{"compound": "β-Si3N4(0001) with 6.0 NH2 and 6.0 NH per nm²", "system": "etch step (*N)2TiF2 + HF(g) + H2O(g) → (*N)TiF3 + *NH + H2O(g) (HF breaking the Ti-N back bond, with H2O as the proton's relay; once the site has reacted with 1 HF; Ti in place of the reacting Si atom; the site also has a dative bond to *NH2), 1.50 nm² cell", "method": "ωB97M-V//r2SCAN+rVV10", "remark": "not checked against measurements; a proton is already shared or passed in the adsorbed state", "total co-adsorption energy of the two molecules in the initial state, negative for binding [eV]": -1.28}
{"compound": "reaction HfCpCl2* → HfCpCl* + Cl* on Si-terminated HfSi(210) (axes b < c < a)", "method": "RPBE//rev-vdW-DF2", "Ea from the adsorbed reactant [eV]": 0.76}
{"compound": "reaction Ir(acac)(CO)2* + H* → Ir(CO)2* + Hacac* on Ir(100)", "system": "Hacac: acetylacetone (enol), acac: acetylacetonate", "method": "rev-vdW-DF2", "remark": "the saddle is only one stage's, and another may be higher; DFT didn't follow the whole path", "dTS(Ir-O), breaking bond [Å]": 2.27, "oxygen-hydrogen distance in the activated complex (bond being formed) [Å]": 1.33, "magnitude of the imaginary frequency at the transition state in the rigid-slab approximation [cm⁻¹]": 799, "net Bader charge on the adsorbate in the activated complex [e]": -0.25, "change in forward activation energy on including zero-point energy [eV]": -0.06}
{"compound": "amorphous oxide with a metal composition of In:Ga:Zn = 1:3:6", "system": "O atom (bonded to 1 Ga and 3 Zn; to 1 In, 1 Ga and 2 Zn without the defect; 3.44 Å from the defect) at interstitial H (charge -1; as a hydroxyl; nearest metals Zn at 2.6 Å, Zn at 2.6 Å, Zn at 2.6 Å, Ga at 2.7 Å and Zn at 2.7 Å)", "method": "LAK on r2SCAN geometries", "remark": "such values missed their lab check; a learned potential made the glass; metals trap two of the electrons, and in HSE06 such forms are almost never as stable as charge +1; includes a lasting rearrangement of the glass", "¹⁷O quadrupolar coupling constant C_Q [MHz]": -1.94}
{"compound": "an intermediate of the gas-phase ligand exchange Co(EtCp)2 + AlH3 → CoH(EtCp) + AlH2(EtCp)", "system": "doublet, with both the old and the new bonds", "method": "PW6B95-D3(BJ)//ωB97X-D3(BJ)", "remark": "not checked against measurements", "enthalpy relative to the separated reactants at 298 K [kJ mol⁻¹]": -60.6}
{"compound": "amorphous oxide with a metal composition of In:Ga:Zn = 1:1:2", "system": "O atom (bonded to 1 In and 2 Ga; 3.69 Å from the defect) at an O vacancy with one H 4.8 Å away (charge -1; as H on metal; the missing O was bonded to 1 In and 2 Zn; the metals nearest to the vacant site are In at 1.4 Å, Zn at 2.0 Å, Zn at 2.5 Å, Zn at 3.1 Å and Zn at 3.3 Å)", "method": "LAK on r2SCAN geometries", "remark": "such values missed their lab check; a learned potential made the glass; metals trap two of the electrons, and in HSE06 such forms are almost never as stable as charge +1", "¹⁷O quadrupolar coupling constant C_Q [MHz]": 4.71}
{"compound": "the gas-phase dissociation MnCp(CO)(PH3)⁺ → MnCp(PH3) + CO⁺", "method": "ωB97M-V//ωB97X-D3(BJ)", "remark": "not checked against measurements; a ground state's spin is unsure", "energy of dissociation at 0 K [eV]": 9.49}
{"compound": "the reaction W((CH3)3CN)2(N(CH3)2)2(g) + 12 HCOOH(g) → W(s) + 24 CO(g) + 27 H2(g) + 2 N2(g)", "method": "RPBE//rev-vdW-DF2", "remark": "this method missed its lab check, putting depositions too far uphill", "ΔE_rxn (electronic) [eV]": 30.22, "thermodynamic driving force as ΔG of reaction at 200 °C, each gas at 1 bar [eV]": -2.52, "thermodynamic driving force as ΔG of reaction at 300 °C, each gas at 1 bar [eV]": -7.93, "thermodynamic driving force as ΔG of reaction at 400 °C, each gas at 1 bar [eV]": -13.38}